[r2SCAN] Sr3Ag2Zn9 (Immm): reflectance (450 nm) = 64 %, reflectance (550 nm) = 65 %, reflectance (633 nm) = 72 %, reflectance (650 nm) = 73 %